With B3LYP-D4/C-PCM with no outer waters, we obtain for [TaO(C₆H₄NO₂)(OH)₂(H₂O)] in aqueous solution (distorted octahedral, singlet, ligand bound by 1 carboxyl O and 1 ring N; ligand, in any protonation state: picolinate) a d(Ta–O_carboxyl) of 2.089 Å, a d(Ta–N_ring) of 2.311 Å, a bond length R(Ta–O_oxo) of 1.765 Å, a d_min(Ta–OH) of 1.946 Å, a maximum Ta–O bond length to a hydroxide ligand of 1.952 Å and a Ta–OH2 bond length of 2.409 Å.